CuInPI (space group I212121), neutral vacant Cu site (Va_Cu), 32 atoms per supercell, pure elements as reference by PBE (remark: doubtful: it includes the strain energy of another functional's geometry) -> E_form 0.45 eV
ZrTi2N3 (space group I4/mmm), neutral vacant Ti site (Va_Ti), 30 atoms per supercell, pure elements as reference by PET-OMAD-S (machine-learned potential) -> E_form 3.25 eV
ZrTa2C3 (space group P-3m1), neutral vacant Zr site (Va_Zr), 24 atoms per supercell, pure elements as reference by PBEsol -> E_form 6.40 eV
WTaSe3Te (space group P3m1), neutral Te vacancy, 24-atom cell, from the pure elements by SevenNet-0 (machine-learned potential) (remark: doubtful: it includes the strain energy of another functional's geometry) -> E_form 0.95 eV
CuAu-I In0.5Al0.5As, neutral vacant In site (Va_In), (001) biaxial strain ε = -2.4%, 32-atom cell, relative to the pure elements by LDA (remark: doubtful: it includes the strain energy of another functional's geometry) -> E_form 3.10 eV
Si3Ge2Sn (space group P3m1), neutral vacant Ge site (Va_Ge) (site 1 of 2), 24 atoms per supercell, pure elements as reference by PET-OMat-S (machine-learned potential) -> E_form 2.55 eV
ordered Ga0.2Al0.8P (space group Cm), neutral antisite Ga on the Al sublattice (Ga_Al) (site 3 of 4), 30 atoms per supercell, pure elements as reference by r²SCAN+D3(BJ) (remark: doubtful: it includes the strain energy of another functional's geometry) -> E_form 0.48 eV
Sc2InGaO6 (space group R3), neutral antisite In on the Sc sublattice (In_Sc) (site 1 of 2), 40 atoms per supercell, pure elements as reference by PBE (remark: doubtful: it includes the strain energy of another functional's geometry) -> E_form 5.03 eV
calcium magnesium silicide (space group Pnma), neutral antisite Mg on the Ca sublattice (Mg_Ca), 24 atoms per supercell, pure elements as reference by LDA (remark: doubtful: it includes the strain energy of another functional's geometry) -> E_form 1.26 eV
tetragonal iron monotelluride, neutral vacant Te site (Va_Te), Te-rich case, periodic cell with 32 atoms by rev-vdW-DF2 -> E_form 2.37 eV
SnGeSi2O8 (space group Cmmm), neutral antisite Ge on the Si sublattice (Ge_Si), 24 atoms per supercell, pure elements as reference by MACE-MPA-0+D3(BJ) (machine-learned potential) -> E_form 2.82 eV
Zr2GeSiO8 (space group I-4), neutral antisite Ge on the Zr sublattice (Ge_Zr) (site 2 of 2), 24 atoms per supercell, pure elements as reference by PBE+D2 (remark: doubtful: it includes the strain energy of another functional's geometry) -> E_form 8.32 eV
ZrSiS (space group Cmme), neutral Si-on-S antisite, under +1.6% of biaxial strain in the (110) plane, 24-atom cell, from the pure elements by LDA (remark: doubtful: it includes the strain energy of another functional's geometry) -> E_form 3.18 eV
Ga4TeSeS2 (space group P3m1), neutral Te-on-S antisite (site 1 of 2), 32-atom cell, from the pure elements by PET-OMat-S+D3(BJ) (machine-learned potential) -> E_form 0.80 eV
PtPdTe2S2 (space group Pm), neutral antisite S on the Te sublattice (S_Te) (9-fold site), 24 atoms per supercell, pure elements as reference by revTPSS (remark: doubtful: it includes the strain energy of another functional's geometry) -> E_form 0.25 eV
TiTaNbC3 (space group P2/m), neutral antisite Nb on the Ta sublattice (Nb_Ta), 24 atoms per supercell, pure elements as reference by PBE -> E_form 0.15 eV
hexagonal antiperovskite LiBa3N, neutral vacant Li site (Va_Li), 30 atoms per supercell, pure elements as reference by LDA (remark: doubtful: it includes the strain energy of another functional's geometry) -> E_form 0.39 eV
SnGe4Si7 (space group P1), neutral vacant Si site (Va_Si) (site 6 of 7), 24 atoms per supercell, pure elements as reference by r²SCAN+SOC (remark: doubtful: it includes the strain energy of another functional's geometry) -> E_form 1.98 eV
indium(II) sulfide (space group P-6m2), neutral vacant In site (Va_In) (site 1 of 2), 32-atom supercell at +3% equibiaxial strain parallel to (0001), In-rich growth conditions by PET-OMat-S+D3(BJ) (machine-learned potential) -> E_form 3.02 eV
ordered Ge0.5Si0.5C (space group R3m), neutral antisite C on the Si sublattice (C_Si), 28 atoms per supercell, pure elements as reference by PBE (remark: doubtful: it includes the strain energy of another functional's geometry) -> E_form 3.63 eV
Mo2SSeTe2 (space group P3m1), neutral vacant Te site (Va_Te) (site 4 of 4), 36 atoms per supercell, pure elements as reference by r2SCAN (remark: doubtful: it includes the strain energy of another functional's geometry) -> E_form 1.87 eV
In2GaAlN4 (space group P21), neutral Al interstitial, 32-atom cell, from the pure elements by PBEsol -> E_form 4.21 eV
Ga3N2P (space group P3m1), neutral Ga-on-N antisite (site 3 of 4), 36-atom cell, from the pure elements by PBEsol+D3 (remark: doubtful: it includes the strain energy of another functional's geometry) -> E_form 4.09 eV
ordered Ga0.5Al1.5O3 (space group R3), neutral vacant Al site (Va_Al) (site 3 of 3), 40 atoms per supercell, pure elements as reference by LDA -> E_form 12.92 eV
6H-SiC (space group P63mc), neutral C vacancy (site 2 of 3), 48-atom cell, Si-rich by PET-OMat-S+D3(BJ) (machine-learned potential) -> E_form 3.03 eV
GaAlP2 (space group R3m), neutral Ga interstitial, 28-atom cell, from the pure elements by SevenNet-0+D3(BJ) (machine-learned potential) -> E_form 2.04 eV
ordered Sn0.25Ge0.75 (space group P-4m2), neutral antisite Ge on the Sn sublattice (Ge_Sn), Sn-rich case, periodic cell with 32 atoms by PET-OMat-S (machine-learned potential) -> E_form -0.15 eV
WMoSSe3 (space group P3m1), neutral vacant Se site (Va_Se) (site 2 of 3), 24 atoms per supercell, pure elements as reference by PBE (remark: doubtful: it includes the strain energy of another functional's geometry) -> E_form 2.45 eV
wurtzite ZnO (space group P63mc), neutral H interstitial, 36-atom cell, Zn-rich by PBE (remark: doubtful: it includes the strain energy of another functional's geometry) -> E_form 1.37 eV
BeCo2O3 (space group Imm2), neutral vacant Co site (Va_Co), 30 atoms per supercell, pure elements as reference by PBE (remark: doubtful) -> E_form 0.56 eV
TiPt2Se6 (space group P-3m1), neutral vacant Ti site (Va_Ti), 36 atoms per supercell, pure elements as reference by rev-vdW-DF2 (remark: doubtful: it includes the strain energy of another functional's geometry) -> E_form 4.61 eV
GaAl2PAs2 (space group Pm), neutral P interstitial (P_i), 24 atoms per supercell, pure elements as reference by PET-OMat-S+D3(BJ) (machine-learned potential) -> E_form 2.92 eV